At the HSEsol level, C10H8Cl2CuI2N2 (P-1) (+1.5% strain applied along the [100] axis) shows a hole eff. mass (directional harmonic avg.) of 1.550 mₑ and a maximum site-projected spin moment of 0.658 μB.